Computed values

According to DFT-r2SCAN, SrHOBr (No. 186) has a formation enthalpy of -2.25 eV atom⁻¹.
According to DFT-r2SCAN, Zr2Ni2InSb (No. 122) has a volume per atom of 19.0 Å^3/atom.
At the DFT-HSE06 level, ordered Al0.1In0.3Ga0.6P (No. 1) shows a mean bond length at the Al site for 4-fold coordination of 2.374 Å.
According to DFT-r2SCAN, Ba_K in a sheet of KOsOBr4 (1/4 substitution) has a cell parameter a of 3.701 Å, a unit-cell parameter b of 7.704 Å, a height difference Δz between the highest and lowest atoms of 3.599 Å, a doped-site bond distance d_avg, averaged over the 16 nearest neighbours of 3.667 Å and a per-atom area change ΔA/A0 of -0.760 %.
At the DFT-PBEsol level, neutral Va_N (site 5 of 6) in HfTi4NbN6 (No. 156) (48-site supercell) shows a density of states within about 0.4 eV of the Fermi energy of 0.402 states/eV per atom.
At the DFT-r2SCAN level, neutral C_i in HfWMo2Si8 (No. 65) (24-site supercell) shows a density of states within about 0.4 eV of the Fermi energy of 0.261 states/eV per atom.
At the DFT-HSE06 level, a (0 0 1)-oriented surface of Pt2Pd8Sn (No. 12) (t_film = 17.8 Å) shows a calculated bandgap of 0.00 eV.
According to DFT-PBEsol, a (10-10)-oriented surface of YNb2B6 (No. 191) (t_film = 18.8 Å) has a WF of 5.03 eV.
At the AM05 level, Pd2Cd5In (No. 156) shows a density of states within about 0.4 eV of the Fermi energy of 0.310 states/eV per atom.
According to DFT-PBEsol, Ti2MoGe6 (C222) has a volume per atom of 15.2 Å^3/atom.
According to MACE-MPA-0+D3(BJ) (machine-learned potential), Al_Cd (site 1 of 5) in Cd5HgS3Se3 (No. 156) (1/15 substitution) has a ΔE_sub of -0.37 eV.
At the r2SCAN+SOC level, a (1 0 1)-oriented surface of Rh4Pt (No. 87) (t_film = 9.7 Å) shows a density of states within about 0.2 eV of the Fermi energy of 1.492 states/eV per atom.
At the CAM-B3LYP level, Se_O in Cs2Li3GaO4 (No. 72) (1/16 substitution) shows a calculated largest gap near EF of 7.758 eV and a calculated HOMO-LUMO energy gap ΔEHL of 7.758 eV.
At the r2SCAN+D3(BJ)-ATM level, a (1 0 0)-oriented surface of RhPdAs (No. 129) (t_film = 3.9 Å) shows a density of states within about 0.2 eV of the Fermi energy of 0.423 states/eV per atom.
At the DFT-r2SCAN level, Pt_Ge in Y5Ge3 (No. 193) (1/12 substitution) shows a cell parameter a of 8.477 Å, a c-axis length of 6.458 Å, a doped-site bond distance d_avg, averaged over the 11 nearest neighbours of 3.202 Å and a relative variation of the volume per atom of 0.027 %.
At the DFT-HSE06 level, TaS2 (No. 166) shows a density of states within about 0.4 eV of the Fermi energy of 0.363 states/eV per atom.
According to DFT-HSE06, a neutral Si vacancy (site 8 of 8) in Si2CGe (Pm) (32-atom cell) has a density of states within about 0.4 eV of the Fermi energy of 0.120 states/eV per atom.
At the r2SCAN-L level, neutral Va_Si in CaZnSi (No. 194) (24-site supercell) shows a density of states within about 0.4 eV of the Fermi energy of 0.361 states/eV per atom.
At the r2SCAN+D3(BJ)-ATM level, neutral Va_Se (site 2 of 4) in Cd2ZnSSe2 (No. 156) (36-atom supercell, referenced to the pure elements) shows a defect formation enthalpy ΔHf of 2.64 eV.
According to PBEsol+DMFT, Pd_Cu in delafossite CuGaO2 (No. 166) (Pd doping level: 7.69%) has a maximum PM-phase persistent d-shell moment of 0.475 μB and a max. instantaneous d moment of 0.831 μB.
According to DFT-PBEsol, the (11-20) surface of W2RuNi2Si4 (P3m1) (7.8 Å film) has a WF of 4.75 eV.
According to DFT-HSE06, a (1 0 0)-oriented surface of CsNaTe (No. 129) (t_film = 5.2 Å) has a calculated bandgap of 2.34 eV.
At the DFT-r2SCAN level, Ru2Nb2C3 (No. 2) shows a cell parameter a of 3.225 Å, a unit-cell parameter b of 5.215 Å, a c-axis length of 5.402 Å, a calculated density of 8.446 g/cm³, an average nearest-neighbor distance of 2.088 Å and a mean bond length at the Nb site for 5-fold coordination of 2.237 Å.
At the DFT-r2SCAN level, ordered Ga0.25In0.75Sb0.625P0.125As0.25 (No. 8) shows a mean bond length at the P site for 4-fold coordination of 2.584 Å and a mean bond length at the Sb site for 4-fold coordination of 2.768 Å.